## hexagonal ordered CaZnSi0.5Ge0.5 [P-6m2], neutral point defect V_{Zn} (next to 3 Si), supercell size: 24 atoms, reference: pure elements
r2SCAN+SOC results
energy of formation: 1.7 eV

## Mg3ZnGa4 [P-1], neutral O interstitial, 32-atom cell
DFT-r2SCAN results
largest displacement of a host atom: 0.511 Å